tetragonal Sr<sub>2</sub>CuFeO<sub>3</sub>S [P4/nmm], (101) facet, terminated by O over Fe | r²SCAN | energy of occupied surface states above the valence band maximum: 0.38 eV | energy separation of unfilled surface states below the conduction-band bottom: 0.24 eV | scalar surface stress ½ Tr f (positive if tensile): 1.3 N/m
cubic NbRhGe [F-43m], Al atom occupying a Ge lattice site (Al<sub>Ge</sub>), in the growth limit that most favours this defect | r2SCAN with HSE06 band edges | formation energy in the 0 charge state with the Fermi level at the valence band maximum: 1.95 eV | formation energy in the -1 charge state with the Fermi level at the valence band maximum: 1.96 eV
RuIrO4 [I41md], (100) surface, ending in O over RuIrO2 | r²SCAN | E<sub>vac</sub> − E<sub>F</sub>: 5.68 eV
Cr2AlC MAX phase [P63/mmc], dilute Sr solute | r²SCAN (remark: it replaces Al; with a chemical potential of -0.51 eV for the replaced atom) | solution energy E<sub>sol</sub> (elemental solute reference): 3.83 eV
Y2MoO6 [C2/c], Mo and Y on each other's sites, charge: 0 | r²SCAN | defect formation energy E<sub>form</sub> of a closely spaced antisite pair: 2.51 eV
tetragonal Fe<sub>7</sub>SnN<sub>2</sub> [P4/mmm], (101) facet, terminated by half a layer of FeSn over Fe<sub>2</sub>N | r²SCAN | E<sub>vac</sub> − E<sub>F</sub>: 4.29 eV
hexagonal cesium magnesium bromide [P6<sub>3</sub>/mmc], (10-10) facet, terminated by CsBr over 2 Br | r2SCAN+rVV10 | scalar surface stress ½ Tr f (positive if tensile): 0.0 N/m
In2O3, Be migration by the vacancy mechanism, bixbyite, on In's site, paired with a vacancy of In, charge -4 | RPA+ on r2SCAN's orbitals (remark: The guest and the vacancy have formal charges of one sign, so they may repel, and be kept together only by the definition; this method missed its lab check) | migration energy for three-dimensional diffusion: 1.98 eV
rhombohedral Al<sub>7</sub>S<sub>10</sub> [R32], (11-20) facet, terminated by S over 2 S, from the bulk band edges | HSE | EA: 2.99 eV
rhombohedral NiSnBi [R-3m] | r2SCAN+rVV10 | energy of exfoliation: 38.7 meV/Å² | E<sub>exf</sub> per atom: 100 meV atom⁻¹ | interlayer binding energy for an energetically more favourable stacking: 41.4 meV/Å² | N(E<sub>F</sub>) of the monolayer: 0.36 per eV per atom | work function of the layer: 4.00 eV
Cu<sub>2</sub>Cd<sub>0.7</sub>Zn<sub>0.3</sub>GeTe<sub>4</sub> [I-42m], random mixed crystal | HSE | calculated E<sub>g</sub>: 0.59 eV
tetragonal lithium scandate [I4<sub>1</sub>/amd], O vacancy (V<sub>O</sub>) | DD-RSH-CAM (remark: further charges may be stable) | double donor level (2+/1+) above E<sub>v</sub>: 4.23 eV | double donor level (2+/1+) below E<sub>c</sub>: 3.22 eV | donor level (1+/0) above E<sub>v</sub>: 5.21 eV | donor level (1+/0) below E<sub>c</sub>: 2.24 eV
TiIrP [Pnma], (001) surface, ending in Ir over P | r²SCAN | surface energy γ: 2.28 J m⁻²
tetragonal BaMgAsF [P4/nmm], C atom occupying an As lattice site (C<sub>As</sub>) | r2SCAN with HSE06 band edges | unpaired-electron count n<sub>unp</sub> at a net charge of 0: 1 | unpaired-electron count n<sub>unp</sub> at a net charge of -1: 0.00
rhombohedral Ba<sub>2</sub>PtGa [R3m] | r2SCAN+rVV10 | V/N: 37.4 Å³/atom
rhombohedral lanthanum aluminate, migration of the As interstitial, charge state -1 | r²SCAN (remark: r2SCAN's barrier changed by -0.35 eV from the smaller supercell to the larger, so it may not be converged in the cell's size) | migration barrier in all three dimensions: 0.96 eV
Sc5Bi4Te [I4/m], (110) surface, ending in ScTe over ScBi | r2SCAN+rVV10 | E<sub>vac</sub> − E<sub>F</sub>: 3.27 eV
orthorhombic potassium germanyl phosphate [Pna2<sub>1</sub>], K vacancy (V<sub>K</sub>), site at 0.11 0.19 0, multiplicity 4, Wyckoff letter a | r2SCAN with HSE06 band edges (remark: further charges may be stable) | unpaired-electron count n<sub>unp</sub> at a net charge of 0: 1 | unpaired-electron count n<sub>unp</sub> at a net charge of -1: 0.00
monoclinic Y(SeO<sub>3</sub>)F [P2<sub>1</sub>/m], (100) facet, terminated by F over Se, from the bulk band edges | HSE | EA: 2.62 eV
YB6 [Pm-3m], neutral Y vacancy, Y-rich | r²SCAN | energy of formation: 2.38 eV
Ti3ZnN [Pm-3m], dilute O solute on N's site | r²SCAN | ΔH<sub>sol</sub> at saturation: 0.29 eV | volume change: -0.5 Å³ per solute atom
cubic HoPdBi [F-43m], (111) facet, terminated by Ho over Pd | r²SCAN | E<sub>vac</sub> − E<sub>F</sub>: 3.25 eV
NH4LiSO4 [Pna21], (110) surface, ending in O over 2 H, from the bulk band edges | r²SCAN | EA: 0.85 eV
trigonal Nb<sub>3</sub>SBr<sub>6</sub>Cl [P3m1] | r2SCAN+rVV10 | energy of exfoliation: 17.3 meV/Å² | E<sub>exf</sub> per atom: 68 meV atom⁻¹ | vacuum level difference between the two sides of the monolayer: 0.84 eV | layer thickness d (between outermost atomic centres): 3.44 Å | relaxation strain of the exfoliated layer: 0.0 %